Computed values

formula & symmetry & system & method & magnetic moment [μB/atom] \\
\hline
hexagonal Mn₂In₂N₃Cl₃ & P6̄m2, #187 & on the lattice of Y2Mn2N3Cl3 & r2SCAN & 0.7 \\
tetragonal MoTiSr₂O₆ & I4/m, #87 & +2% biaxial strain in the (110) plane & LDA & 0.0 \\